First-principles data

crystal; space group; theory; density of states within about 0.4 eV of the Fermi level [states/eV per atom]; spin polarisation near the Fermi level [%]; largest spin moment on one atom [μB]
orthorhombic Ca4CoNi3O4; Fmmm; HSE; 0.055; -66.34; 1.181